Computed values

Within r²SCAN+rVV10, ZnEt2 adsorbed on Ge(111), with one Cl on each top Ge atom (undissociated, 0.80 molecules/nm²) (remark: at best metastable, as a reacted form is lower in r2SCAN+rVV10) is found to have a minimum nonbonded Zn(ads)···Cl(surf) distance of 3.13 Å.